First-principles data

Compound  Space group  Case  Method  Remark  Result
HfZrO4  Pc  Sc on Hf's site next to W on Hf's site, polar orthorhombic phase, Hf and Zr in alternate (001) planes, charge 0, spin 1/2, about C1 symmetry, nucleus: Zr with 7 O at 2.03 to 2.25 Å, 3.47 Å from the atom with the most spin  DD-PBE0 on HSE06 geometries  not checked against measurements  ⁹¹Zr nuclear quadrupole coupling constant (NQCC) 21.6 MHz
monoclinic ZrO2  P21/c  Cl on O's site next to F on O's site, charge -1, spin 1/2, on the O site with 3 Zr at a mean 2.09 Å and the O site with 3 Zr at a mean 2.09 Å, about C1 symmetry, nucleus: Zr with 6 O at 2.09 to 2.37 Å and 1 Cl at 2.49 Å, with the most spin  r²SCAN on HSE06 geometries  not checked against measurements; this charge is never the stable one  ⁹¹Zr nuclear quadrupole coupling constant (NQCC) -18.9 MHz
zircon (ZrSiO4)  -  Y–vacancy defect pair (Y_{Zr}–V_{O}), charge 0, spin 1/2, about Cs symmetry, nucleus: Zr with 8 O at 2.11 to 2.28 Å, 3.66 Å from the atom with the most spin  PBEsol on HSE06 geometries  this charge is never the stable one  ⁹¹Zr nuclear quadrupole coupling constant (NQCC) 23.1 MHz; atomic spin population (Voronoi partitioning) 0.013 electrons